Within ωB97X-D3(BJ), gaseous CoEt(CO)3⁺ (doublet, cation of: tricarbonyl(ethyl)cobalt) is found to have a shortest Co-C distance (center to ligand) of 1.861 Å, a longest Co-C distance (center to ligand) of 1.989 Å, a smallest C-Co-C angle of 90 degrees and a largest C-Co-C angle of 161 degrees.